DFT results

crystal, case, method, remark, result
amorphous form of InGaZnO4, "Zn atom (neighbours O at 1.94, 1.96 and 2.07 Å; H at 1.62 Å; nearest metal Ga at 2.85 Å; 1.62 Å from the defect) at interstitial H (charge -1; as H on metal; nearest metals Zn at 1.6 Å, Ga at 1.8 Å, Ga at 2.7 Å, In at 3.1 Å and Ga at 3.3 Å)", LAK on r²SCAN geometries, such values missed their lab check; a learned potential made the glass; usually not the lowest form at this charge, C_Q(⁶⁷Zn) 21.1 MHz; asymmetry parameter of the nuclear quadrupole interaction 0.15
amorphous SiO2 with 4.1 OH per nm², "etch step (*O)2Si(OH)2 + HF(g) → (*O)SiF(OH)2 + *OH (HF breaking the Si-O back bond), at a site where one Si atom starts bonded to O at 1.60, O at 1.63, O at 1.64, O at 1.64 Å, 1.45 nm² cell", r²SCAN+rVV10, "one patch of a glass that a learned potential made; one site of one small amorphous model; the surface is metastable, as it has a lower form", ΔZPE of activation from the adsorbed state -0.05 eV; ΔZPE of the transition state relative to the separated reactants 0.03 eV; zero-point energy change upon adsorption prior to reaction 0.08 eV